DFT results

Calculations on NbO2 (I41/amd) (-3% biaxial strain in the (001) plane) with DFT-r2SCAN yield a D(E) averaged from about 0.2 eV below to about 0.2 eV above EF of 0.196 states/eV per atom, a strain energy per atom of 55.48 meV atom⁻¹ and an avg. in-plane stress (+ = tension) of -26.73 GPa.

With DFT (LDA), we obtain for CrBaS2 (P4/nmm) (+3% biaxial strain in the (001) plane) a D(E) averaged from about 0.2 eV below to about 0.2 eV above EF of 0.205 states/eV per atom, a spin polarisation in the vicinity of the Fermi level of 39.66 %, a maximum site-projected spin moment of 3.068 Bohr magnetons, a magnetocrystalline anisotropy energy (positive for an easy axis) of 0.065 meV atom⁻¹, a K_MCA (> 0 for an easy axis) of 0.450 MJ/m³ and an orbital magnetic moment μL of the most magnetic species of -0.031 Bohr magnetons.

With DFT-PBEsol, we obtain for Sc5Ni (C2/m) (at 2 GPa) a D(E) averaged from about 0.2 eV below to about 0.2 eV above EF of 1.280 states/eV per atom.

Calculations on W2B3 (Cmcm) with DFT-r2SCAN yield a D(E) averaged from about 0.2 eV below to about 0.2 eV above EF of 0.363 states/eV per atom, a G_Hill of 166.1 GPa, a Hill-averaged Young's modulus of 429.4 GPa, a Poisson's ratio (Hill) of 0.293, a longitudinal sound speed in the polycrystalline material of 6.328 km/s and a transverse elastic wave velocity in the polycrystal of 3.424 km/s.

With vdW-DF2, we obtain for RuMnBr6 (C2/m) (on the lattice of CuRuBr6) a D(E) averaged from about 0.2 eV below to about 0.2 eV above EF of 0.719 states/eV per atom, a spin polarisation in the vicinity of the Fermi level of -20.18 % and a maximum site-projected spin moment of 3.986 Bohr magnetons.

With DFT-PBEsol, we obtain for Al4SrBaGe4 (Cmmm) a D(E) averaged from about 0.2 eV below to about 0.2 eV above EF of 0.211 states/eV per atom.

Calculations on ScHfIrCo (F-43m) (+1% biaxial strain in the (110) plane) with DFT-r2SCAN yield a D(E) averaged from about 0.2 eV below to about 0.2 eV above EF of 0.312 states/eV per atom, a Fermi velocity averaged over the Fermi surface of 5.047 10⁵ m/s, a spin polarisation in the vicinity of the Fermi level of 69.19 % and a maximum site-projected spin moment of 1.454 Bohr magnetons.

Calculations on Al4CuMn3 (Pmmm) (+2.4% biaxial strain in the (001) plane) with r2SCAN+SOC yield a D(E) averaged from about 0.2 eV below to about 0.2 eV above EF of 0.524 states/eV per atom, a maximum site-projected spin moment of 3.089 Bohr magnetons and a max. abs. orbital moment on a single atom of 0.017 Bohr magnetons.

With AM05, we obtain for Ga2CoSc2 (Amm2) a D(E) averaged from about 0.2 eV below to about 0.2 eV above EF of 0.698 states/eV per atom.

With WC, we obtain for CuNi4Mo (I422) a D(E) averaged from about 0.2 eV below to about 0.2 eV above EF of 0.991 states/eV per atom.

Calculations on ZnCaSi (P-6m2) with DFT-r2SCAN yield a D(E) averaged from about 0.2 eV below to about 0.2 eV above EF of 0.359 states/eV per atom, a Fermi velocity averaged over the Fermi surface of 5.137 10⁵ m/s, a G_Hill of 42.78 GPa, a Hill-averaged Young's modulus of 103.7 GPa, a C11 of 153.8 GPa and a C12 of 38.77 GPa.

Calculations on NbTaSnTe6 (Cm) with r2SCAN+rVV10 (remark: doubtful) yield a D(E) averaged from about 0.2 eV below to about 0.2 eV above EF of 0.394 states/eV per atom.